- Cl8 K1 Li1 Pu2 (P2/m): r2SCAN+U abs(CQ) for Li 0.111 MHz, highest pure quadrupole resonance frequency of lithium 0.056 MHz
- Au4 Mn1 Zr1 (P4/mmm): r²SCAN mean imaginary dielectric constant ε₂ due to interband transitions at wavelengths of 800 to 2500 nm 26
- NiRh4Pt3 (I4/mmm): r²SCAN mean imaginary dielectric constant ε₂ due to interband transitions at wavelengths of 800 to 2500 nm 74
- Ga4 Pt2 Sc1 Y1 (Amm2): r²SCAN g(EF) 0.35 per eV per atom
- Ba1 Cs1 S4 V1 (Pnma): r2SCAN+rVV10 Pugh's ratio B/G 2.18, longitudinal sound velocity 3.41 km/s, shear-wave speed cs 1.82 km/s, average sound velocity 2.04 km/s, θ_Debye 198 K, κph,min 0.42 W m-1 K-1
- Al2 Cu2 Pd1 Pt1 Zr2 (P-4m2): r²SCAN colour parameter L* 72, CIELAB a* 1, CIE 1976 b* coordinate 2, CIE 1976 a,b chroma 2
- Ni1 O6 Sr2 Te1 (I4/m): r2SCAN+U electric field gradient (EFG) Vzz at strontium nuclei -4.26 ×10²¹ V/m², quadrupole asymmetry parameter for strontium 0.00, abs(CQ) for Sr 31.4 MHz, highest pure quadrupole resonance frequency of strontium 5.24 MHz, electric field gradient (EFG) Vzz at nickel nuclei 1.40 ×10²¹ V/m², quadrupole asymmetry parameter for nickel 0.00
- Bi2 Ga1 O5 (C2/c): r²SCAN Bi 6s partial density of states at the Fermi level per eV per Bi atom 0.079, Bi 6p partial density of states at the Fermi level per eV per Bi atom 0.012, Ga 4s partial density of states at the Fermi level per eV per Ga atom 0.004, Ga 4p partial density of states at the Fermi level per eV per Ga atom 0.011, O 2p partial density of states at the Fermi level per eV per O atom 0.088
- Mn2AsPO7 (Cm): r2SCAN+U rate of change of the band gap with pressure -3.5 meV/GPa, theoretical derivative of the band gap with respect to ln V 0.37 eV, theoretical aV (lowest direct gap) -0.64 eV, d ln μ/d ln V of the magnetic moment μ 0.03, bulk modulus under hydrostatic loading 106 GPa
- C20H28Ag2N4O10S2 (P-1): r2SCAN+rVV10 elastic stiffness C11 21.5 GPa, elastic stiffness C12 11.9 GPa, elastic stiffness C13 14.2 GPa, elastic stiffness C22 29.0 GPa, elastic stiffness C23 12.3 GPa, elastic stiffness C33 37.4 GPa
- Cl4 I1 Sb1 (P1): r2SCAN+rVV10 formation energy per atom -0.73 eV/atom
- O8 S2 Tc1 (C2/c): r2SCAN+rVV10 distance to the convex hull 11 meV/atom, cohesive energy per atom 4.59 eV/atom, crystallographic density Dx 3.28 g/cm3
- C6H8Cl4N4Pd (P21/c): r2SCAN+rVV10 distance to the convex hull 209 meV/atom, cohesive energy per atom 4.34 eV/atom, crystallographic density Dx 2.35 g/cm3
- Bi1 Se4 Tb1 Tl2 (P2/m): r2SCAN+rVV10 electron m* at 3° relative to [101] 0.15 m0, effective mass of electrons along the crystallographic b axis 0.20 m0, electron m* at 9° relative to [10−1] 0.83 m0
- Ba3As2 (tribarium diarsenide) (R-3c): r2SCAN+rVV10 me* (∥ ab) 0.33 m0, electron effective mass along the c axis 0.21 m0
- As1 O1 Y1 Zn1 (R-3m): r²SCAN per-atom electron population of the occupied Y(4d) states 1.4, normalized first moment of the occupied Y 4d projected density of states about the VBM -4.74 eV, per-atom electron population of the occupied Zn(3d) states 10, normalized first moment of the occupied Zn 3d projected density of states about the VBM -7.69 eV, per-atom electron population of the occupied As(4s) states 1.7, normalized first moment of the occupied As 4s projected density of states about the VBM -11.44 eV
- In3 Ru1 (P4_2/mnm): r2SCAN shifted to the HSE06 gap long-wavelength refractive index 4.37, ion-clamped dielectric constant 19.1, n at 589 nm 4.78, birefringence in the long-wavelength limit 0.022, Δn at 589 nm 1.223, threshold energy for direct absorption of 1 per micrometer 1.14 eV
- Al2 Ba1 Pd1 (Cmcm): r²SCAN bulk modulus B0 55 GPa
- Ga1 In1 Mn2 O6 (R3): r2SCAN+U effective density of states at the valence band edge at 300 K 1e+20 per cm³, separation of the two highest valence bands in the VBM spin channel 0.24 eV, energy distance to the opposite-spin VBM 1.88 eV
- Sc3Co2Ga9 (Immm): r²SCAN shear modulus of elasticity 70.1 GPa, E-modulus 172 GPa, negative ratio of transverse to axial strain 0.23, crystallographic density Dx 6.63 g/cm3, bulk modulus under hydrostatic loading 105 GPa, universal anisotropy index A^U 0.17
- Ba1 Ga1 Rh1 Zn2 (P4/mmm): r²SCAN highest pure quadrupole resonance frequency of zinc 12.2 MHz, electric field gradient (EFG) Vzz at gallium nuclei -19.7 ×10²¹ V/m², quadrupole asymmetry parameter for gallium 0.00, abs(CQ) for Ga 81.5 MHz, highest pure quadrupole resonance frequency of gallium 40.7 MHz
- Ag1 F1 O2 (P2_1): r2SCAN+rVV10 shifted to the HSE06 gap long-wavelength refractive index 2.40, ion-clamped dielectric constant 5.76, n at 589 nm 3.30, birefringence in the long-wavelength limit 0.737, Δn at 589 nm 1.496, threshold energy for direct absorption of 1 per micrometer 1.87 eV
- As2 Be1 Ga1 K1 (C2/m): r2SCAN shifted to the HSE06 gap long-wavelength refractive index 2.84, ion-clamped dielectric constant 8.09, n at 589 nm 3.17, birefringence in the long-wavelength limit 0.255, Δn at 589 nm 0.412, threshold energy for direct absorption of 1 per micrometer 1.59 eV
- Au14GaSb (Amm2): r²SCAN Au–Ga nearest-neighbor distance 2.56 Å, dNN(Au–Au) 2.82 Å, Au–Sb nearest-neighbor distance 2.85 Å